DFT results

HISS run on In2 S2 Se1 (Imm2, No. 44) finished: theoretical direct gap Eg,dir = 1.656 eV
SOGGA run on Al1 Ca1 Y1 Zn1 (P4mm, No. 99) finished: volume = 23 Å³/atom
PBEsol run on As1 In3 Sb2 (P63mc, No. 186) (remark: metallic, and in good metals electrons carry most of the heat; the lattice part leaves out scattering by electrons, so may be too high) finished: lowest optical phonon frequency at Γ (imaginary shown as negative) = 22.63 cm^-1, direction-averaged lattice contribution to the thermal conductivity at 300 K = 7.648 W/m·K, κL (⊥ c, 300 K) = 8.061 W/m·K, phonon thermal conductivity along the c-axis at 300 K = 6.822 W/m·K, lattice thermal conductivity (κxx + κyy + κzz)/3 at 300 K with one isotope per element = 7.671 W/m·K
r²SCAN run on H1 O2 Pb1 V1 (P4/mmm, No. 123), lattice parameters set to BaVO2H values (remark: without LO-TO splitting) finished: highest-frequency Γ mode without LO–TO splitting = 939 cm^-1